DFT results

r²SCAN predicts that K<sub>2</sub>Ga<sub>3</sub> (I4/mmm, tetragonal) has a m<sub>e</sub>* (DOS) of 0.74 m_0, a conduction-band effective DOS at room temperature of 1.6e+19 per cm³, a ΔE to next CB of 0.50 eV, an effective mass (holes) of 0.99 m_0, a m*<sub>DOS</sub>,h of 2.6 m_0 and a 300 K effective density of valence-band states N<sub>V</sub> of 1e+20 per cm³.
r²SCAN gives the 237Np Mössbauer parameters of Na<sub>3</sub>MnNp<sub>2</sub>N<sub>6</sub> (C2/m, monoclinic) a Np Mössbauer isomer shift with respect to NpAl<sub>2</sub> of -48 mm/s.
r²SCAN gives Ir<sub>2</sub>SnSb (Pmc2<sub>1</sub>, orthorhombic) a second-order elastic constant C<sub>44</sub> of 88.1 GPa, a second-order elastic constant C<sub>55</sub> of 93.7 GPa and a second-order elastic constant C<sub>66</sub> of 57.5 GPa.
r²SCAN shifted to the HSE06 gap predicts that K<sub>2</sub>ZnCr<sub>2</sub>O<sub>8</sub>·2H<sub>2</sub>O (C2/c, monoclinic) has a direct absorption edge (α = 1 μm⁻¹) of 4.29 eV, a calculated absorption onset energy minus bandgap of 0.13 eV, a direct absorption edge (α = 10 μm⁻¹) of 4.35 eV, a direct-transition absorption coefficient α(589 nm) of 0.00 per μm and a η<sub>max</sub> of an ideal 0.5 μm thick solar cell (direct transitions only) of 0.0 %.
r²SCAN+rVV10 gives C<sub>10</sub>H<sub>18</sub>AuClCuN<sub>4</sub>O<sub>4</sub> (C222<sub>1</sub>, orthorhombic) an average N Bader charge of -1.26 e, an average H Bader charge of 0.07 e, an average Cu Bader charge of 1.18 e, an average Au Bader charge of 0.34 e, an average C Bader charge of 0.31 e and an average O Bader charge of -1.05 e.
r²SCAN gives Y<sub>2</sub>ScMgN (P4/mmm, tetragonal) an ε<sub>2</sub> at 3 eV excluding the intraband (Drude) term of 10 and an ε<sub>2</sub> at 5 eV excluding the intraband (Drude) term of 5.9.
r²SCAN predicts that Ti4ZnSn (Pmmn) has a N(E<sub>F</sub>) including spin-orbit coupling of 0.39 per eV per atom.
r²SCAN+U+rVV10 predicts that Ni(BF<sub>4</sub>)<sub>2</sub> (C2/c, monoclinic) has an average Ni Bader charge of 1.53 e, an average B Bader charge of 2.52 e and an average F Bader charge of -0.82 e.